Calculated properties

crystal & space group & case & theory & lowest q = 0 optical phonon frequency ν$_{opt}$ (minus sign if imaginary) [cm-1] \\
\hline
Pa-Ru-In compound PaRu$_{2}$In & Fm$\bar{3}$m, no. 225 & +1.6% biaxial strain in the (001) plane, other dimensions held & PET-MAD-S 1.6 (machine-learned potential) & 94.92 \\